Calculated properties

compound, space group, method, result
Ba2Ni3CuSi2, "P3m1, no. 156", r²SCAN, "ε″ (interband, 0.5 eV) 19; ε″ (interband, 0.75 eV) 13; ε″ (interband, 1 eV) 15; ε″ (interband, 1.25 eV) 15; ε″ (interband, 1.5 eV) 14; ε″ (interband, 2 eV) 11"
LaIn6Sn, Cmmm, r²SCAN, "ε″ (interband, 0.5 eV) 169; ε″ (interband, 0.75 eV) 78; ε″ (interband, 1 eV) 62; ε″ (interband, 1.25 eV) 49; ε″ (interband, 1.5 eV) 33; ε″ (interband, 2 eV) 18"
SrNi5Ge3, "Cmcm, no. 63", r²SCAN, "ε″ (interband, 0.5 eV) 71; ε″ (interband, 0.75 eV) 47; ε″ (interband, 1 eV) 42; ε″ (interband, 1.25 eV) 32; ε″ (interband, 1.5 eV) 25; ε″ (interband, 2 eV) 16"
AgMnSeF2, "P4/mmm, no. 123", r²SCAN, "ε″ (interband, 3 eV) 0.65; ε″ (interband, 5 eV) 4.0"
LaMgAl4, "P6/mmm, no. 191", r²SCAN, "ε″ (interband, 3 eV) 15; ε″ (interband, 5 eV) 7.0"
Y8Ge3PSe4, "R-3m, no. 166", r²SCAN, "ε″ (interband, 0.5 eV) 1.2; ε″ (interband, 0.75 eV) 3.1; ε″ (interband, 1 eV) 4.1; ε″ (interband, 1.25 eV) 7.6; ε″ (interband, 1.5 eV) 11; ε″ (interband, 2 eV) 9.8"
La3MgZn4, "R-3m, no. 166", r²SCAN, "ε″ (interband, 0.5 eV) 81; ε″ (interband, 0.75 eV) 47; ε″ (interband, 1 eV) 39; ε″ (interband, 1.25 eV) 27; ε″ (interband, 1.5 eV) 31; ε″ (interband, 2 eV) 25"
ZrIrCu4, "F-43m, no. 216", r²SCAN, "ε″ (interband, 0.5 eV) 48; ε″ (interband, 0.75 eV) 43; ε″ (interband, 1 eV) 36; ε″ (interband, 1.25 eV) 46; ε″ (interband, 1.5 eV) 21; ε″ (interband, 2 eV) 18"
Ba2ZnIn3Ga4, "P-4m2, no. 115", r²SCAN, "ε″ (interband, 0.5 eV) 56; ε″ (interband, 0.75 eV) 31; ε″ (interband, 1 eV) 21; ε″ (interband, 1.25 eV) 20; ε″ (interband, 1.5 eV) 24; ε″ (interband, 2 eV) 25"
RhIr5B4, "C2/m, no. 12", r²SCAN, "ε″ (interband, 3 eV) 14; ε″ (interband, 5 eV) 10"
LaRuGa5, P4/mmm, r²SCAN, "ε″ (interband, 3 eV) 16; ε″ (interband, 5 eV) 9.6"
Mg3Pt2Al, "Fd-3m, no. 227", r²SCAN, "ε″ (interband, 0.5 eV) 87; ε″ (interband, 0.75 eV) 41; ε″ (interband, 1 eV) 26; ε″ (interband, 1.25 eV) 18; ε″ (interband, 1.5 eV) 22; ε″ (interband, 2 eV) 19"